Si-N bond-breaking step in wet etching of SiCN (modeled by the Si(NH2)3-N(CH3)SiH3 cluster) by liquid water, microsolvated by 3 additional waters, in pure water, associative channel by ωB97M-V/C-PCM//B3LYP-D4 (remark: this method missed its lab check) → Gibbs energy of the third reaction intermediate (adduct) minus the summed Gibbs energies of the individual reactants at 25 °C 14.2 kJ/mol, ΔG(INT4) vs. separated reactants (adduct, 25 °C) 47.4 kJ/mol, free energy of TS5 (Si-N bond breaking) at 25 °C with respect to the separated reactants 43.8 kJ/mol
hafnium nitride (HfN) [Fm-3m], added Ni atom, having replaced one N by kick-out, that N pushed off its site by r²SCAN → QTAIM atomic charge q(Ni) -1.42 e, local magnetic moment on Ni 0 μB, relaxation volume ΔV_rel 20.5 Å³, nearest Ni–N separation 1.80 Å, nearest Ni–Hf separation 2.33 Å
unsupported (001) nanosheet comprising 6 cationic layers of antipolar Pbca-ZrO2, indexed on a 10.1 × 5.3 × 5.1 Å cell, bare, doped with 2 N for O and 1 O vacancy per 53 Å² cell, dopants in the middle layers by r2SCAN+rVV10 (remark: not checked against measurements; the doped film is only metastable; includes a rearrangement of a face) → E_sol (NH3 in, H2O out) 3.128 eV per N, absolute change in vacuum-level offset upon doping 0.76 eV
dissociation of adsorbed RuO4 into adsorbed RuO3 and O on NH-precovered Ru(10-15) (8.9 NH per nm²), periodic surface cell of 1.35 square nanometres by harmonic transition-state theory on r2SCAN+rVV10//rev-vdW-DF2 (remark: the same calculation in rev-vdW-DF2 missed its lab check on clean surfaces' barriers; the layer rearranges into a higher form than its reference, and a lower one may exist; no saddle, as the path falls straight to the products; may be too fast, as any rise to the separated fragments isn't counted; further bonds break past the saddle) → log10(k1/s⁻¹), forward step, T = 200 °C 10.7, log10(k1/s⁻¹), forward step, T = 300 °C 11.0, log10(k1/s⁻¹), forward step, T = 400 °C 11.2, log₁₀ of the reaction probability per gas-surface collision at 300 °C, without blocking by the layer 0.0
transition state of the gas-phase ligand exchange BCl3 + Si(CH3)3(N(CH3)2) → BCl2N(CH3)2 + SiCl(CH3)3, on the singlet potential energy surface by ωB97X-D3(BJ) → breaking B–Cl bond length 2.01 Å, Mayer bond order of the breaking B–Cl bond 0.71, breaking Si–N bond length 2.35 Å, Mayer bond order of the breaking Si–N bond 0.37, forming B–N bond length 1.52 Å, BO_Mayer(B–N) of the forming bond 0.95
wurtzite aluminum nitride, Si substitutional on Al complexed with a Li substitutional on Al, charge 0, spin 1/2, about C1 symmetry, nucleus: N with 3 Al at 1.88 to 1.89 Å and 1 Li at 2.36 Å, with the most spin by HSE → smallest-magnitude principal value of the ¹⁴N hyperfine tensor -12.6 MHz, nitrogen-14 hyperfine interaction tensor eigenvalue with the middle absolute value -12.7 MHz, ¹⁴N hyperfine A-tensor eigenvalue with the largest absolute value 91.8 MHz, core-polarization contribution to the ¹⁴N isotropic hyperfine coupling constant -34.4 MHz
amorphous multicomponent oxide with In, Ga and Zn cations in a mole ratio of 2:1:3, O atom (bonded to 2 In and 2 Zn; 2.97 Å from the defect) at an O vacancy holding one H (charge +1; as H on metal; the missing O was bonded to 4 In; nearest metals In at 2.1 Å, In at 2.2 Å, In at 2.4 Å, In at 2.7 Å and Zn at 3.0 Å) by r²SCAN (remark: such values missed their lab check; a learned potential made the glass) → C_Q(¹⁷O) -3.63 MHz, asymmetry parameter of the nuclear quadrupole interaction 0.31
amorphous SiO2 surface with 4.1 OH nm⁻², etch step (*O)2Si(OH)2 + HF(g) + H2O(g) → (*O)SiF(OH)2 + *OH + H2O(g) (HF breaking the Si-O back bond, with H2O as the proton's relay), four-coordinate silicon site, initial bond distances to oxygen 1.60, 1.63, 1.64 and 1.64 Å, 1.45 nm² cell by ωB97M-V//r2SCAN+rVV10 (remark: not checked against measurements; a better way to the gas may need less; one patch of a glass that a learned potential made; one site of one small amorphous model; the surface is metastable, as it has a lower form) → desorption energy (E_des) of the gas-phase product 0.61 eV
fluorinated monoclinic HfO2(-111), with 18.3 F per nm², reaction Hf(dmae)* + F* + Hdmae(g) → Hf(dmae)2* + HF(g) (dmae = 2-dimethylaminoethoxide) at a top Hf atom (originally bonded to 6 F; already out on the surface, 6.3 Å from its lattice site), in a rebuilt form of the surface, 1.31 nm² cell by rev-vdW-DF2//r2SCAN+rVV10 (remark: not checked against measurements; includes a rearrangement of the surface; the last uptake includes an O atom's return to its site; the surface has many rebuilt forms, and lower ones may exist; the surface is metastable, as it has a lower form) → energy change on ligand uptake -0.81 eV
amorphous Ga2O3 after uptake of one water molecule (molecular, or dissociative to give two OH), at a site beside a void where it rests at charge 0 as two hydroxyls, with O bonded to Ga at 1.89 Å, Ga at 2.10 Å, and O bonded to Ga at 1.87 Å, Ga at 1.90 Å, Fermi level at the conduction band minimum, against water vapour by r²SCAN (remark: a learned potential made the glass; not checked against measurements, and a related check on crystals missed; without dispersion; one site in one model; includes a lasting rearrangement of the glass) → formation energy at charge 0 -0.98 eV
aqueous [RuO2(C2O4)(H2O)] complex, trigonal bipyramidal, triplet, ligand bound by 2 carboxyl O; ligand, in any protonation state: oxalate by B3LYP-D4/C-PCM with 12 explicit outer waters → mean Ru–O_carboxyl distance 1.990 Å, mean Ru–oxo bond distance 1.700 Å, average Ru–OH₂ bond length 2.031 Å, number of H-bonds donated by the solute to the outer waters 2, number of H-bonds accepted from outer-shell waters 2
(CH3)3CNH2(ads) → CH3C(CH2)(CH3)NH2(ads) + H(ads) on acetylacetonate-covered Rh(111) (1.9 ligands/nm²), 1.57 nm² cell, acac: acetylacetonate by harmonic transition-state theory on rev-vdW-DF2 (remark: this method missed its lab check on clean surfaces' barriers; may be too fast, as any rise to the separated fragments isn't counted) → log10(k1/s⁻¹), forward step, T = 200 °C 6.9, log10(k1/s⁻¹), forward step, T = 300 °C 7.9, log10(k1/s⁻¹), forward step, T = 400 °C 8.6